Within PBEsol+DMFT, β-MoB2 (R-3m) is found to have a largest paramagnetic-state d-shell local moment at long times of 0.082 μB, a largest instantaneous d-shell magnetic moment of 1.721 μB and an effective mass enhancement of 1.074.
Within DFT-HSE06, Sn2SeS3 (R-3m) is found to have a ΔE_f of -0.41 eV/atom.
Within DFT-PBEsol, Sr2CaO3 (P-3m1) is found to have a minimum optical phonon frequency ω_min at the Γ point (imaginary modes negative) of 99.20 cm-1, an ε_∞ (isotropic average) of 3.895, an average lattice thermal conductivity at 300 K of 7.049 W/m·K, a κ_L (⊥ c, 300 K) of 7.076 W/m·K, a phonon thermal conductivity along the c-axis at 300 K of 6.996 W/m·K and a lattice thermal conductivity (κ_xx + κ_yy + κ_zz)/3 at 300 K with one isotope per element of 7.073 W/m·K.
PbBe2ZnSe4 (Pm) was studied in DFT-HSE06, where its average of the 4 shortest interatomic distances from the Be site equals 2.278 Å.
GaAlN₂ (R3m, #160) (ε_biax = +1% in the (10-10) plane) was studied in DFT-HSE06, where its theoretical band gap equals 3.72 eV.
Within N12, Ag2ZnSnTe4 (I-4) (remark: doubtful: the gap is so narrow that the bands may be crossed or inverted) is found to have a theoretical band gap of 0.10 eV.
Within DFT (LDA), MoPt₃Al₂ (P4/mmm, #123) (fixed MoRu₃Al₂ cell) is found to have an electronic density of states near the Fermi level (within about 0.2 eV) of 0.763 states/eV per atom and a maximum local spin moment of 0.000 μB.
Within DFT-r2SCAN, RuSi (ruthenium monosilicide) (P2₁/c, #14) is found to have a ρ(300 K) of 47.8 uOhm cm.